First-principles data

bare a-InGaZnO₄, etch step HBr(g) → Br (on 2 Zn) + H (on 1 O) (HBr splitting its H-Br bond, starting over In and O), surface area of 1.16 nm² per cell by r²SCAN+rVV10 (remark: not checked against measurements; one patch of a glass that a learned potential made) -> reaction energy (from the separated reactants to the product) -2.82 eV
surface reaction Ti(CH₃)₂_ads → Ti(CH₃)_ads + CH₃_ads at the N/Ti-terminated (100) surface of TiN by rev-vdW-DF2 -> Ti-C distance in the transition state (breaking bond) 2.88 Å, magnitude of the transition state's imaginary frequency (rigid slab) 123 cm-1, net Bader charge on the adsorbate in the transition state 0.14 e, zero-point correction to the forward barrier -0.05 eV
the gas-phase reaction SiMeCl3 + H2O → SiCl3(OH) + CH4 by ωB97M-V//PBE0-D3(BJ) in PySCF -> reaction enthalpy at 298 K -89.2 kJ/mol
layered hexagonal (held flat) AlN with Zn on 16.7% of the cation sites and Ta on 8.33% of the cation sites, stress-free, one quasi-random Al36Zn8Ta4N48 cell by LDA (remark: not checked against measurements) -> energy relative to the wurtzite phase 169.6 meV per formula unit